Simulation summary

compound, system, method, calculated Eg [eV]
rhombohedral perovskite potassium metaniobate, "under uniaxial strain of +4.5% in the [11-20] direction, other dimensions fixed", HSE06, 3.80